Computed values

H-capped germanium (100)-(2×1) surface, one H on each atom of the dimers, reaction BuSH → SBu* + H* (by S-H scission; BuSH = butanethiol), 1.28 nm² surface unit cell | rev-vdW-DF2//r2SCAN+rVV10 (remark: r2SCAN+rVV10 missed its lab check on barriers) | activation barrier from the adsorbed state 1.15 eV | apparent activation energy relative to the separated reactants 0.79 eV
bare TiN(100), reaction SiH3(NSi2H6) → SiH3* + NSi2H6*, 1.16 nm² cell | RPBE//r2SCAN+rVV10 (remark: r2SCAN+rVV10 missed its lab check on barriers; from a constrained structure, not a true saddle) | activation barrier from the adsorbed state 0.01 eV | apparent activation energy relative to the separated reactants 0.19 eV
Si₀.₅Ge₀.₅(100)-(2×1) surface, each dimer atom capped by one F, etch step F2(g) → F (on a further Ge and a further Ge) + F (on its neighbour Si), with the surface's Ge-Ge parted (the first reaction of F2 near the Ge-Si back bond of (*Si)2GeF2; once the site has reacted with 1 F2), Ge site with initial d(Ge–F) = 1.72, 1.77 Å and d(Ge–Si) = 2.39, 2.40 Å, 1.22 nm² supercell | HSE06-D3(BJ)//r2SCAN+rVV10 (remark: r2SCAN+rVV10 missed its lab check on barriers; another bond may react more easily; one random arrangement of the alloy; the saddle may be that of another motion) | activation energy from the adsorbed state 0.07 eV | ETS relative to the separated reactants 0.03 eV | transition-state energy relative to the final state, ETS − EFS 5.05 eV | Ea,overall (largest rise from any state to a later one) 0.07 eV
(0001) surface of β-Si₃N₄ terminated by NH₂ (6.0 nm⁻²) and NH (6.0 nm⁻²), etch step (*N)2(*NH)SiBr + HF(g) + H2O(g) → (*N)2SiBrF···*NH2 + H2O(g) (HF adding across the Si-N back bond (to *NH), with H2O as the proton's relay), 1.50 nm² supercell | HSE06-D3(BJ)//r2SCAN+rVV10 (remark: r2SCAN+rVV10 missed its lab check on barriers) | activation energy from the adsorbed state 1.62 eV | ETS (relative to separated reactants) 0.50 eV
bare ruthenium(0001), reaction phenol → OPh* + H* (by O-H scission), 1.01 nm² surface unit cell | RPBE//r2SCAN+rVV10 (remark: r2SCAN+rVV10 missed its lab check on barriers) | activation barrier from the adsorbed state 0.40 eV | apparent activation energy relative to the separated reactants -0.06 eV
amorphous SiO₂ with 4.1 × 10¹⁴ F atoms/cm², reaction aniline → NHPh* + H* (by N-H scission, opening one of the surface's Si-O bonds), 1.45 nm² surface unit cell | HSE06-D3(BJ)//r2SCAN+rVV10 (remark: r2SCAN+rVV10 missed its lab check on barriers; one patch of a glass that a learned potential made; the slab has a lower form) | activation barrier from the adsorbed state 1.38 eV | apparent activation energy relative to the separated reactants 0.60 eV
OH-terminated amorphous Ta₂O₅ (4.7 OH nm⁻²), reaction O-H* + MoOF4 → O-MoOF3* + HF, 1.27 nm² surface unit cell | r2SCAN+rVV10 (remark: this method missed its lab check on barriers; a lower path may exist; a proton moves first, over the path's highest saddle; includes a surface proton's move; one patch of a glass that a learned potential made; the slab has a lower form) | activation barrier from the adsorbed state 0.42 eV
W native oxide, modeled as a-WO₃ with 4.1 OH/nm², reaction Ru(dmbd)(CO)3 → C9H9O3Ru* + H* (by C-H scission; Ru(dmbd)(CO)3 = tricarbonyl(2,3-dimethylbutadiene)ruthenium), 1.46 nm² surface unit cell | HSE06-D3(BJ)//r2SCAN+rVV10 (remark: r2SCAN+rVV10 missed its lab check on barriers; one patch of a glass that a learned potential made) | activation barrier from the adsorbed state 1.82 eV | apparent activation energy relative to the separated reactants 1.12 eV
clean In₀.₅Ga₀.₅As(110) surface, etch step HF(g) → F (on 1 In) + H (on 1 As) (HF splitting its H-F bond, starting over In and As), 1.46 nm² supercell | HSE06-D3(BJ)//r2SCAN+rVV10 (remark: not checked against measurements; the alloy is an ordered stand-in) | activation energy from the adsorbed state 0.46 eV | ETS (relative to separated reactants) -0.09 eV | back-reaction barrier 0.31 eV
F-Si(100) surface (2×1, 1 F on each dimer atom), etch step (*Si)2(*SiF)SiF + HF(g) → (*Si)(*SiF)SiF2 + *SiH (HF breaking the Si-Si back bond; doped with As; As in place of a subsurface Si, two bonds from the site), 1.18 nm² supercell | RPBE//r2SCAN+rVV10 (remark: r2SCAN+rVV10 missed its lab check on barriers; a state is metallic, and so sensitive to the k-mesh; for very heavy doping, and the dopant's effect is uncertain by about 0.1 eV) | activation energy from the adsorbed state 1.58 eV | ETS (relative to separated reactants) 1.56 eV | back-reaction barrier 1.77 eV
OH-terminated amorphous HfO₂ (6.7 OH nm⁻²), reaction O-H* + Hf(OtBu)4 → O-Hf(OtBu)3* + tBuOH (Hf(OtBu)4 = tetrakis(tert-butoxo)hafnium) at a full inhibitor layer of trimethoxy(propyl)silane (bound by Si(nPr)(OMe)3 + H* → SiC5H13O2* + CH4O; 2.5 per nm²), 1.19 nm² surface unit cell | ωB97M-V//r2SCAN+rVV10 (remark: not checked against measurements; crowded by its periodic images; from a constrained structure, not a true saddle; one patch of a glass that a learned potential made) | activation barrier from the adsorbed state 4.22 eV
hydroxylated α-Al₂O₃(0001) surface (15.3 bridging OH nm⁻²), reaction O-H* + SiH4 → O-SiH3* + H2 (first ligand exchange), surface cell area 1.37 nm² | rev-vdW-DF2//r2SCAN+rVV10 (remark: r2SCAN+rVV10 missed its lab check on barriers) | activation energy from the adsorbed state 1.48 eV | TS energy vs. separated reactants 1.22 eV | energy barrier of the reverse surface reaction, from adsorbed products 0.68 eV | overall energy barrier including desorption (largest rise from any state to a later one) 1.48 eV